{"compound": "NaSnP", "space_group": "R-3m", "method": "r2SCAN+rVV10", "crystallographic density Dx [g cm⁻³]": 3.82, "E_hull (compound itself excluded from the hull) [meV per atom]": 10, "atomisation energy per atom [eV/atom]": 3.10}
{"compound": "pyrite-type SiN2", "method": "r2SCAN+rVV10", "crystallographic density Dx [g cm⁻³]": 4.27, "E_hull (compound itself excluded from the hull) [meV per atom]": 326, "atomisation energy per atom [eV/atom]": 5.53}
{"compound": "CoNi6N", "space_group": "No. 148", "method": "r²SCAN", "crystallographic density Dx [g cm⁻³]": 8.68, "E_hull (compound itself excluded from the hull) [meV per atom]": 84, "atomisation energy per atom [eV/atom]": 4.60, "electronic density of states at the Fermi level N(EF) [per eV per atom]": 0.74}
{"compound": "NaLi2BO3", "space_group": "No. 59", "method": "r²SCAN", "crystallographic density Dx [g cm⁻³]": 2.40, "E_hull (compound itself excluded from the hull) [meV per atom]": 36, "atomisation energy per atom [eV/atom]": 5.00, "expt.": "NaLi2BO3 (P21/c): density = 2.32 g/cm³ (single crystal, calculated from the measured cell, X-ray diffraction)"}
{"compound": "Y23Ir20", "space_group": "No. 164", "method": "r²SCAN", "crystallographic density Dx [g cm⁻³]": 10.81, "E_hull (compound itself excluded from the hull) [meV per atom]": 28, "atomisation energy per atom [eV/atom]": 6.36, "electronic density of states at the Fermi level N(EF) [per eV per atom]": 0.26}
{"compound": "FeGa4", "space_group": "Im-3m", "method": "r²SCAN", "crystallographic density Dx [g cm⁻³]": 6.53, "E_hull (compound itself excluded from the hull) [meV per atom]": 5, "atomisation energy per atom [eV/atom]": 3.28, "electronic density of states at the Fermi level N(EF) [per eV per atom]": 0.29}
{"compound": "RbLi2Sc3O6", "space_group": "No. 10", "method": "r2SCAN+rVV10", "crystallographic density Dx [g cm⁻³]": 3.81, "E_hull (compound itself excluded from the hull) [meV per atom]": 70, "atomisation energy per atom [eV/atom]": 5.95}
{"compound": "ZnIn2As2Te", "space_group": "P3m1", "method": "r2SCAN+rVV10", "crystallographic density Dx [g cm⁻³]": 5.62, "E_hull (compound itself excluded from the hull) [meV per atom]": 10, "atomisation energy per atom [eV/atom]": 3.01}
{"compound": "NiSiP", "space_group": "No. 198", "method": "r²SCAN", "crystallographic density Dx [g cm⁻³]": 4.67, "E_hull (compound itself excluded from the hull) [meV per atom]": 269, "atomisation energy per atom [eV/atom]": 4.37, "electronic density of states at the Fermi level N(EF) [per eV per atom]": 0.59}
{"compound": "LuY4Co4Al3", "space_group": "No. 26", "method": "r²SCAN", "crystallographic density Dx [g cm⁻³]": 6.05, "E_hull (compound itself excluded from the hull) [meV per atom]": 87, "atomisation energy per atom [eV/atom]": 4.45, "electronic density of states at the Fermi level N(EF) [per eV per atom]": 0.60}
{"compound": "Na3Cd2SbO6", "space_group": "No. 12", "method": "r²SCAN", "crystallographic density Dx [g cm⁻³]": 5.64, "E_hull (compound itself excluded from the hull) [meV per atom]": -34, "atomisation energy per atom [eV/atom]": 3.75}
{"compound": "Cu16HgIn8Al8S31", "space_group": "No. 1", "method": "r2SCANh", "crystallographic density Dx [g cm⁻³]": 4.35}